formula  space group  method  result  measured
SrCuHgF6  C2  r2SCAN  sizes of spin moments (with spin-orbit coupling, Cu) 0.77 μB; net spin moment (with spin-orbit coupling) 1.00 μB per formula unit  -
hexagonal ZrPd3Au3  P6_3/m, hexagonal  r2SCAN  quadrupole coupling size (Pd) 89.5 MHz; highest NQR line (Pd) 26.4 MHz  -
monoclinic Yb(IO3)3  P2_1/c, monoclinic  r2SCAN  net moment 0.00 μB per atom  -
monoclinic Ba4RhI5  C2/m, monoclinic  r2SCAN+rVV10  energy above hull 83 meV/atom; cohesive energy 3.76 eV/atom; density 4.73 g/cm³; formation energy with spin-orbit coupling -1.547 eV/atom  -
monoclinic Pa2SeCl8  C2/m, monoclinic  r2SCAN+rVV10  volume 33.8 Å³ per atom  -
orthorhombic Sc5Ni2  Ibam, orthorhombic  r2SCAN  interband ε2 (3 eV) 14; interband ε2 (5 eV) 6.0  -
tetragonal Ca2PdCu3Sb4  P-4m2, tetragonal  r2SCAN  mean Bader charge (Ca) 1.45 e; mean Bader charge (Pd) -0.66 e; mean Bader charge (Cu) -0.17 e; mean Bader charge (Sb) -0.43 e  -
pyrochlore-type scandium disilicate  -  r2SCAN shifted to the HSE06 gap  refractive index at long wavelengths 1.94; electronic permittivity 3.76; refractive index at 589 nm 1.97; Abbe number 50; onset of direct absorption at 1 per μm 5.77 eV; calculated onset above band gap 0.10 eV  Sc2Si2O7 (C2/m): refractive index = 1.754 (at 589 nm, least principal value)
rhombohedral rhenium tribromide  R-3m, rhombohedral  HSE06  calculated band gap 1.46 eV  -
tetragonal ScMgCu4Sn2  P4/mmm, tetragonal  r2SCAN  unscreened plasma energy of free electrons 4.79 eV; least unscreened plasma energy over polarisations 4.74 eV; lowest plasmon 13.99 eV; plasmonic quality −ε1/ε2 at 633 nm 0.14; sunlight absorbed by an opaque piece 38 %; daylight through a 10 nm film 15 %  -
orthorhombic V3SiC  Cmcm, orthorhombic  r2SCAN  colour CIELAB (L*) 78; colour CIELAB (a*) 2; colour CIELAB (b*) 5; colour CIELAB (C*) 6  -
Sc4Mg3Rh  P4/mmm  r2SCAN  electrons per atom (filled shells, Sc 3d) 2.0; band centre from the Fermi level (filled shells, Sc 3d) -1.30 eV; electrons per atom (filled shells, Rh 4d) 8.4; band centre from the Fermi level (filled shells, Rh 4d) -2.88 eV  -
tetragonal TlInPo2  I4/mcm, tetragonal  r2SCAN+rVV10  mean Bader basin volume (Tl) 30.5 Å³; mean Bader basin volume (In) 24.1 Å³; mean Bader basin volume (Po) 41.7 Å³  -
Pu3Ga4Al7  C2/m  r2SCAN  nearest neighbours (Ga–Al) 2.53 Å; nearest neighbours (Pu–Ga) 3.09 Å  -
orthorhombic lithium metaborate dihydrate  Pbca, orthorhombic  r2SCAN  shear modulus 25.6 GPa; Young's modulus 63.6 GPa; Poisson ratio 0.24; density 1.87 g/cm³; hydrostatic bulk modulus 40.5 GPa; universal anisotropy index 0.45  density = 1.8 g/cm³ (298 K)
KRaLaWO6  F-43m  r2SCAN  electron density of states mass 2.1 m_e; effective density of conduction states at 300 K 7.7e+19 per cm³; distance to the next conduction band 0.86 eV; hole mass 2.9 m_e; hole density of states mass 11 m_e; effective density of valence states at 300 K 9e+20 per cm³  -
tetragonal LaGaGe2  P4/mmm, tetragonal  r2SCAN  reflectance (450 nm) 66 %; reflectance (550 nm) 72 %; reflectance (633 nm) 78 %; reflectance (650 nm) 78 %  -
HfFePdAl  F-43m  r2SCAN  plasma frequency 3.33 eV; rms Fermi velocity 3.87 ×10⁵ m/s; resistivity times mean free path 18.0 ×10⁻¹⁶ Ω m²  -
BaSr3Al8  R3m  r2SCAN  electrons per atom (filled shells, Ba 5p) 5.9; band centre from the Fermi level (filled shells, Ba 5p) -13.51 eV; electrons per atom (filled shells, Al 3p) 2.5; band centre from the Fermi level (filled shells, Al 3p) -2.42 eV  -
monoclinic Sc4Bi2SbTe  P2/m, monoclinic  r2SCAN+rVV10  mean Bader basin volume (Sc) 12.5 Å³; mean Bader basin volume (Bi) 39.9 Å³; mean Bader basin volume (Sb) 39.1 Å³; mean Bader basin volume (Te) 38.5 Å³  -
Nb2MoB6  P6/mmm  r2SCAN  states at the Fermi level 0.32 per eV per atom  -
tetragonal V2CoIr  P4/mmm, tetragonal  r2SCAN  plasma frequency 5.49 eV; rms Fermi velocity 3.79 ×10⁵ m/s; resistivity times mean free path 6.74 ×10⁻¹⁶ Ω m²; lowest plasma frequency 4.14 eV; highest plasma frequency 6.05 eV; resistivity times mean free path along best axis 5.37 ×10⁻¹⁶ Ω m²  -
Cu3NpBr8  R-3m  r2SCAN+rVV10  energy of formation -0.88 eV per atom  -
monoclinic Cs2SeS  P2_1/c, monoclinic  r2SCAN+rVV10  hole mass (at 17° from a) 2.6 m_e; hole mass (at 17° from the normal to the ab plane) 5.7 m_e; hole mass (along b) 9.9 m_e  -
hexagonal LaYIn  P6_3/mmc, hexagonal  r2SCAN  permittivity at 633 nm (ε1) -0.19; permittivity at 633 nm (ε2) 19  -
TiTa3Cr8  R3m  r2SCAN  unscreened plasma energy of free electrons 4.16 eV; least unscreened plasma energy over polarisations 3.99 eV; lowest plasmon 10.33 eV; sunlight absorbed by an opaque piece 38 %; daylight through a 10 nm film 8 %; width of hyperbolic range 0.00 eV  -
rhombohedral Mg4PdZn2  R-3m, rhombohedral  r2SCAN  mean Bader charge (Mg) 1.49 e; mean Bader charge (Pd) -2.16 e; mean Bader charge (Zn) -1.91 e  -
tetragonal Sr2ScRh4Sb3  P-4m2, tetragonal  r2SCAN  volume 21.7 Å³ per atom  -
trigonal MgGeTeO6  P-31c, trigonal  r2SCAN  bulk modulus 138 GPa  -
monoclinic BaTiGeO5  C2/c, monoclinic  r2SCAN  distance to the next valence band 0.01 eV  -
monoclinic Ni2VSn  C2/m, monoclinic  r2SCAN  electrons per atom (filled shells, Ni 3d) 8.9; band centre from the Fermi level (filled shells, Ni 3d) -2.20 eV; electrons per atom (filled shells, V 3d) 3.9; band centre from the Fermi level (filled shells, V 3d) -2.11 eV; electrons per atom (filled shells, Sn 5s) 1.4; band centre from the Fermi level (filled shells, Sn 5s) -9.11 eV  -
La2ScAl2  P4/mbm  r2SCAN  width of hyperbolic range 0.00 eV; mean interband ε2 from 800 to 2500 nm 41  -